Formula & System & Functional & Remark & Transition level above valence band of amorphous Si3N4 (+1/-1) [eV] \\
\hline
near-interface V_N plus S for SiO₂ on Si₃N₄ & 1.1 Å from interface 1 on the amorphous SiO₂ side & DFT (r2SCAN) & one site in one model; the same calculation in HSE06 missed its lab check & 2.00 \\
H_i near the a-Al₂O₃/a-Si₃N₄ interface & host a-Si₃N₄, depth from interface 2: 2.3 Å, bonded neighbors: 1 N at q = +1, 1 Si at q = -1 & TASK & one site in one model; the same calculation in HSE06 missed its lab check & 1.83 \\